At the TM level, rhombohedral Ge₂Si₂C (R3m, rhombohedral) (+2.4% biaxial strain in the (0001) plane) shows a density of electronic states g(E) within roughly 0.2 eV on either side of the Fermi level of 0.109 states/eV per atom. At the r2SCAN level, tetragonal Y₃Hg₂Ga (P4/mmm, tetragonal) shows a density of electronic states g(E) within roughly 0.2 eV on either side of the Fermi level of 0.701 states/eV per atom.